Calculated properties

According to r2SCAN+rVV10, the reaction Si-Si + HBr → Si-Br + H-Si of one molecule with one Si-Si bond in amorphous SiO_x (x = 1.75) in a supercell of composition Si40O70 (at one representative 2.32 Å bond, attacked Si coordinated to 3 O and 1 Si, leaving Si coordinated to 2 O and 2 Si at 106°, 106° and 117° to that bond) (remark: not checked against measurements; the glass is a bond-switching model) has an energy of the molecule beside the bond before it reacts (relative to the free gas and the empty glass) of 1.74 eV. According to HSE06 on r2SCAN geometries, an O atom (bonded to 1 In, 1 Ga and 1 Zn; 2.93 Å from the defect) at an O vacancy holding one H (charge +1; as H on metal; the missing O was bonded to 2 In and 1 Ga; nearest metals Ga at 1.8 Å, In at 2.5 Å, In at 2.5 Å, Zn at 3.2 Å and In at 3.6 Å) in a-In–Ga–Zn–O with cation ratio In:Ga:Zn = 5:1:6 (remark: such values missed their lab check; a learned potential made the glass) has a quadrupole coupling C_Q of ¹⁷O of 4.97 MHz. According to PBEsol, Cl diffusion along the Σ9 (114)[1-10] symmetric tilt grain boundary in fcc Cu (remark: the same calculation in r2SCAN missed its lab check) has an activation energy including any defect formation (along [1-10]) of 1.17 eV and an activation energy including any defect formation (along [22-1]) of 1.53 eV. According to r2SCAN, S diffusion along the [1-100] symmetric tilt boundary with a (11-21) boundary plane in hcp Ru (remark: this method missed its lab check) has a migration barrier of the pair of substitutional S and a vacancy on Ru sites (along [1-100]) of 1.68 eV, a migration barrier of the pair of substitutional S and a vacancy on Ru sites (along [11-2-6]) of 1.83 eV, a migration barrier of the S interstitial or interstitialcy (along [1-100]) of 0.86 eV and a migration barrier of the S interstitial or interstitialcy (along [11-2-6]) of 1.07 eV.